{"formula": "Si", "sg": "Fd-3m", "case": "substitutional Pd on the Si site at the 90° Shockley partial dislocation, Burgers vector 1/6⟨112⟩, line along ⟨110⟩, glide plane (111), core structure: glide set, with the double-period reconstruction, one defect per 15.4 Å of line", "xc": "r2SCAN", "distance from Pd to its nearest atom (in the bulk, charge 0) [Å]": 2.34, "Löwdin charge of Pd (in the bulk, charge 0) [e]": 0.38, "relaxation volume (in the bulk, charge 0) [Å³]": -2.1}
{"formula": "Ta", "sg": "Im-3m", "case": "Ta-site Pd at an edge dislocation with b ∥ ⟨100⟩, b = ⟨100⟩, line direction ⟨011⟩, slip plane (011), defect spacing of 9.3 Å along the line", "xc": "PBEsol", "distance from Pd to its nearest atom (in the bulk) [Å]": 2.84, "Löwdin charge of Pd (in the bulk) [e]": 0.38}